Simulation summary

According to DFT (LDA), orthorhombic MnFeGe (#59) (+1.6% isotropic strain within the (001) plane) has a net magnetization of 1.49 μB per atom.
According to DFT-r2SCAN, orthorhombic Rh4Ni2Pd3 (#71) has a net magnetization of 0.79 μB per atom.
At the DFT-r2SCAN level, orthorhombic MnPd5Ni6 (#25) shows a net magnetization of 0.83 μB per atom.
According to GAM, tetragonal Lu3Co2Zn (#123) (fixed Y3Co2Zn cell) has a net magnetization of 0.14 μB per atom.
According to DFT-r2SCAN, orthorhombic V2TiReS8 (#25) (Pmm2 atomic arrangement with 57% mixed pairs) has a net magnetization of 0.10 μB per atom.
At the TPSSh level, monoclinic C16H24Br4CuN2 (#5) shows a net magnetization of 0.02 μB per atom.
At the DFT-PBEsol level, orthorhombic MnAg6Pt2 (#71) (ferromagnetic (110) planes stacked antiferromagnetically) shows a net magnetization of 0.00 μB per atom.
At the LDA (VWN) level, pyrite-type MnTe2 (Pa-3) shows a net magnetization of 1.44 μB per atom.